We ran HSE06+D3(BJ) on orthorhombic Te in P212121, No. 19 (remark: doubtful: it includes the strain energy of another functional's geometry) and found that its energy relative to the P41 structure is 30.13 meV/atom.